DFT results

1. Hf2Mn4Al3 [P-3m1]: DFT (PBEsol) density 8.771 g/cm³, mean distance to the nearest neighbour 2.473 Å, lattice constant a 4.269 Å, lattice constant c 7.890 Å, mean distance from the Hf site to its 14 nearest neighbours 2.802 Å
2. IrCu [#141]: HISS (remark: without LO-TO splitting) highest zone-center phonon 238 cm⁻¹
3. RbTiBr₃ [#194]: PET-OMat-S (machine-learned potential) bulk modulus 14 GPa
4. NbRuCu [#107]: r2SCAN meta-GGA formation energy -0.13 eV per atom
5. Tl4HClBr2 [P2/m], on the lattice of Cs4HClBr2: r2SCAN meta-GGA (remark: doubtful) electron effective mass 0.66 electron masses
6. YCu₂Sn₂ [#129], +1% biaxial strain in the (001) plane: HSE12s volume 20.7 Å³ per atom
7. CdGa₂ [#139]: r2SCAN meta-GGA density 7.210 g/cm³, mean distance to the nearest neighbour 2.922 Å, mean distance from the Cd site to its 12 nearest neighbours 3.057 Å
8. Co₅Al₆ [#71], +0.8% uniaxial strain along [100]: HSE06 hybrid DFT volume 12.0 Å³ per atom